Simulation summary

With r2SCAN+rVV10, we obtain for Cu₂BaSb₂ [No. 129] a solar absorptance of a flat surface of 49 %, a plasmonic figure of merit −ε′/ε″ at 633 nm of 0.00, an optical reflectance for 633 nm light of 34 %, a visible light transmittance of a film 10 nm thick of 34 %, a polarization-dependent reflectance difference (633 nm) of 9 points and an ω_p,mid/ω_p,max (principal values) of 1.

With HSE06, we obtain for In₂Tl₃F₇ [No. 149] a computed E_g (direct) of 3.07 eV.

With r2SCAN+rVV10, we obtain for NbRhTe₂ [No. 64] a magnetic moment of 0.00 μ_B/atom.

With r2SCAN with spin-orbit coupling, we obtain for GaIn₂AsTe₃ [No. 25] a r2SCAN Rashba coefficient α_R at the valence band maximum of 3.09 eV Å and a r2SCAN VBM valley splitting of 0.000 meV.

With r2SCAN, we obtain for TiReTc [P4/mmm] a heat of formation of -0.35 eV/atom.

With RPBE, we obtain for Sn₂PbLi₂ [No. 65] (compare: mixture) a V_0 (RPBE) of 24.19 A^3/atom and a ΔE_f (RPBE) of -0.184 eV/atom.

With r2SCAN, we obtain for IrSrB [No. 187] a D_calc of 8.77 g cm⁻³, an E_hull (compound itself excluded from the hull) of 135 meV per atom, an E_coh of 5.51 eV/atom and a total density of states (TDOS) at E_F of 0.23 per eV per atom.

Calculations on NaNbWO6 [R3] with r2SCAN yield a volume per atom of 12.8 A^3/atom.

Calculations on NaKTe₃ [No. 59] with r2SCAN+rVV10 yield a D_calc of 4.47 g cm⁻³, an E_hull (compound itself excluded from the hull) of 29 meV per atom and an E_coh of 2.66 eV/atom.

With r2SCAN+D4, we obtain for Cd₂At₂I₂O₁₂ [No. 4] a static relative permittivity of 14.8.

Calculations on Ni₂BaSi [No. 59] with PBEsol yield an electrical resistivity anisotropy ratio (max/min) of 9.67, an electron-phonon resistivity at room temperature along the direction of highest conductivity of 12.96 μΩ cm, a resistivity of a square wire of width 8 nm at room temperature of 20.5 μΩ cm, a Drude relaxation time at room temperature of 18.5 fs, a PBEsol plasma energy of 3.60 eV and a phonon-limited electrical resistivity at 77 K from the Ziman formula of 3.40 μΩ cm.

Calculations on NbGaPb₂O₆ [No. 160] with r2SCAN, averaged at 300 K yield an average effective mass of holes of 0.90 m_e.

Calculations on NbSb2 [C2/m] with r2SCAN yield a width of the energy window where the principal components of Re ε differ in sign of 0.00 eV, a CIELAB chroma of 2, a L* of 76, a CIELAB a* of 0.00, a b* (yellowness/blueness) of -2 and a solar absorptance of a flat surface of 51 %.

Calculations on CdAu₃ [No. 194] with r2SCAN yield a ρ_ph(300 K) along the best-conducting direction (r2SCAN) of 5.23 μΩ cm, a ρ_max/ρ_min over crystal directions in r2SCAN of 1.47, a r2SCAN electron-phonon resistivity at 77 K in the Ziman approximation of 1.51 μΩ cm, a r2SCAN phonon-limited TCR at room temperature of 0.339 % per K, a r2SCAN Drude scattering time τ at room temperature of 11.5 fs and a r2SCAN plasma frequency of 7.99 eV.

With r2SCAN+D4, we obtain for ZrNbO2Cl4 [P-1] a heat of formation of -2.39 eV/atom.

With r2SCAN with independent particles and HSE06's gap, we obtain for Nb₂CsHO₅ [No. 33] (gap: HSE06, wavelength: 589, thickness: 500) a difference in optical absorption threshold between polarizations of 0.08 eV, an α(589 nm) of 0.00 per μm, an independent-particle electronic dielectric constant of 4.43 and a constringence of 16.9.

Calculations on La₂SbCl₂ [No. 164] with r2SCAN+rVV10, from the Fermi surface yield a mean intraband plasma frequency of 2.72 eV.

With HSE06, we obtain for LaKTe₂ [No. 164] a computed VBM–CBM gap of 2.23 eV.

With r2SCAN, from the optical spectrum, we obtain for MoTaS₄ [No. 156] (wavelength: 633, thickness: 10) an intraband plasma frequency of 3.31 eV.

With r2SCAN, we obtain for Sr3Cu4P4F2 [I4/mmm] a transport spin polarisation P_t (negative for minority spin) of 0.0 %, a lowest Drude plasma frequency in any crystal direction of 0.25 eV, a plasma frequency maximized over polarization directions of 3.36 eV, a resistivity scaling figure of merit ρ_0 × λ of 28.5 10⁻¹⁶ Ω m², a resistivity times electron mean free path along the axis where the product is smallest of 19.1 10⁻¹⁶ Ω m² and an rms group velocity of electrons at the Fermi energy of 3.83 10⁵ m/s.

With r2SCAN+rVV10, we obtain for CsSr(N3)Cl2 [Pm] a heat of formation of -1.38 eV/atom.

With a learned potential, at 300 K with vibrations, on a structure that the potential relaxed and DFT didn't, we obtain for Tb3Rh4In [P4/mmm] a V(300 K) from an ML potential including phonons of 18.90 A^3/atom.

With vdW-DF-cx, we obtain for SnF [No. 166] a volume per atom of 20.1 A^3/atom.

Calculations on La₂Sr₂P₃H [No. 166] with HSE06 yield a magnetic moment of 0.00 μ_B/atom.

With r2SCAN, we obtain for Ga₃LiO₂F₆ [No. 164] a volume per atom of 11.0 A^3/atom.

Calculations on PdBr₂F [No. 71] with r2SCAN, from the optical spectrum yield an intraband plasma frequency of 3.26 eV.

Calculations on Ir₆MoLi [No. 123] with r2SCAN yield a D_calc of 18.68 g cm⁻³, an E_coh of 6.49 eV/atom and a total density of states (TDOS) at E_F of 0.714 per eV per atom.

Calculations on Sn₂BiSe₃Br [No. 123] with r2SCAN+rVV10 yield a magnetic moment of 0.00 μ_B/atom.

With G0W0@r2SCAN (with r2SCAN's spin-orbit coupling added), we obtain for NaCs₂SbF₆ [No. 225] a computed lowest direct G₀W₀ quasiparticle gap including SOC of 7.46 eV and a computed energy difference between the lowest direct and fundamental quasiparticle gaps (G₀W₀ including spin–orbit coupling) of 0.38 eV.

With r2SCAN, we obtain for rutile-type IrO₂ a D_calc of 11.70 g cm⁻³, an E_hull (compound itself excluded from the hull) of -249 meV per atom, an E_coh of 5.22 eV/atom and a total density of states (TDOS) at E_F of 0.47 per eV per atom. Measurements on IrO2 (P42/mnm) find a density of 11.7 g/cm³ (tetragonal, 298 K) and a cohesive energy of 4.6736 eV per atom (tetragonal, 0 K).

With r2SCAN, we obtain for WOSCl [No. 5] a magnetic moment of 0.00 μ_B/atom.

Calculations on Zr₂CTe [No. 194] with PBEsol yield a resistivity of a square wire of width 8 nm at room temperature of 39.0 μΩ cm.